Calculated properties

With HSE, we obtain for a V_Sc⁰ center in Ba₂FeO₆Sc (space group Fm3̄m) (40-atom cell) (remark: not the ground state) a calculated maximum gap around the Fermi energy of 0.984 eV, a calculated energy separation between the highest filled and lowest empty states of 0.000 eV, a total spin moment per cell of 15 μ_B and a largest atomic spin magnetic moment of 2.758 μ_B. Calculations on a F₆LiRbRu(112̄0) slab (space group P312) (5.3 Å film) with r2SCAN+rVV10 (remark: doubtful: it includes the strain energy of another functional's geometry) yield a γ_surf of 0.80 J m-2. With HSE, we obtain for a V_Pt⁰ center (site 3 of 3) in BaPt₃ (space group C2/m) (36-atom cell) a D(E) averaged from about 0.4 eV below to about 0.4 eV above EF of 0.405 states/eV per atom. Calculations on a nanosheet of CSeTa₂Te (space group P3m1) (1 layer) with rev-vdW-DF2 yield a calculated band-gap energy of 0.00 eV.